formula	symmetry	case	theory	remark	average electron effective mass [m_0]	measured
zinc titanium tin oxide Zn$_{2}$TiSnO$_{6}$	R3	uniaxial strain ∥ [0001]: +1.5%	PBEsol	-	1.27	-
In$_{2}$AlPAs$_{2}$	Imm2	+3% [010]/[001] shear strain	rev-vdW-DF2	doubtful: the gap is so narrow that the bands may be inverted	0.03	-
BiSBr (bismuth sulfobromide)	-	2D form, -0.75% equibiaxial in-plane strain	PBEsol	-	0.15	-
β-silicon nitride	-	uniaxial strain ∥ [1$\bar{1}$00]: +3.6%	r2SCAN	doubtful	0.68	Si3N4 (amorphous): electron mass 0.5 m_e (film, approximate value)
tin scandium tantalum oxide Sn$_{2}$ScTaO$_{6}$	Fm$\bar{3}$m	at 10 gigapascals	LAK	-	0.28	-
beta-germanium nitride	P6$_{3}$/m	uniaxial strain ∥ [1$\bar{1}$00]: +1.5%	PBEsol	-	0.25	-
W2Se3S	-	sheet	PBE	-	0.36	-
tungsten molybdenum oxide WMoO$_{6}$	P4cc	+0.5% equibiaxial strain in (001)	LDA	doubtful: the result may have an error that comes from the set-up or the analysis	0.23	-
WMo$_{3}$SSe$_{7}$	-	2D form, +1% equibiaxial in-plane strain	r2SCAN	-	0.43	-
GaAl2N3	P3m1	-	PBEsol	doubtful	0.25	-
W$_{2}$Se$_{3}$Te	P3m1	-	PBE+D3(BJ)	-	0.45	-
NaI (sodium iodide)	Fm$\bar{3}$m	-	PBEsol+SOC	-	0.25	-
InBAl2As4	Pm	-2.4% uniaxial strain along [100], other dimensions held	rev-vdW-DF2	doubtful	0.38	-
marcasite FeS2	Pnnm	+3% biaxial strain in the (001) plane, other dimensions held	r2SCAN	-	1.60	-
titanium platinum sulfide TiPtS$_{4}$	P2/m	keeping the ZrPtS$_{4}$ lattice	PBE	doubtful: the gap is so narrow that the bands may be inverted	1.38	-
Zn4Sn2SiGeO12	R3	at 10 GPa	r2SCAN	-	0.27	-
cubic PTO	-	-	PBE	doubtful	0.76	-
TiSiO4	Cmmm	-	PBE	-	0.83	-
anatase HfO2	I41/amd	-	rev-vdW-DF2	-	0.60	-
barium hafnium sulfide Ba$_{2}$Hf$_{7}$S$_{16}$	R$\bar{3}$	-	PBEsol	-	1.67	-
copper manganese oxide CuMnO$_{2}$	P$\bar{1}$	-	PBEsol	doubtful: the k-points may have missed a band edge, or a crossing of bands	0.81	-
NaLiSO$_{4}$ (lithium sodium sulfate)	P6$_{3}$	-	PBE	-	0.61	-
TiO2-II	Pbcn	+3% biaxial strain in the (010) plane	PBE	doubtful	1.88	unstrained TiO2 (anatase, I41/amd): electron mass 1 m_e (smallest effective mass, slightly oxygen-deficient)
AlB2N3	Cm	+2.4% biaxial strain in the (001) plane	LDA	-	1.97	-
scandium tin niobium oxide ScSn$_{2}$NbO$_{6}$	Amm2	-	RPBE	doubtful	0.43	-
Ga$_{2}$ScBN$_{4}$	P3m1	-	rev-vdW-DF2	-	0.58	-
MgZn$_{7}$S$_{6}$Se$_{2}$	P3m1	-	r2SCAN+rVV10	-	0.18	-
ZrPtS$_{2}$Se$_{2}$	-	2D form, +1.5% equibiaxial in-plane strain	r2SCAN	-	0.39	-
barium aluminum zirconium oxide BaAl$_{2}$ZrO$_{6}$	R32	at 4.5 gigapascals	PBEsol	-	1.57	-
barium lanthanum silver telluride Ba$_{2}$LaAg$_{5}$Te$_{6}$	C2/m	-	PBEsol	-	0.50	-
magnesium cadmium zinc oxide MgCdZn$_{2}$O$_{4}$	Amm2	uniaxial strain ∥ [010]: -0.75%	PBE+D4	-	0.17	-
hexagonal cadmium telluride	-	ε$_{biax}$ = +3% in the (0001) plane, all other strains zero	r2SCAN+rVV10	-	0.08	unstrained CdTe (phase not stated): electron mass 0.096 m_e (zone-centre band edge, estimated for 0 K)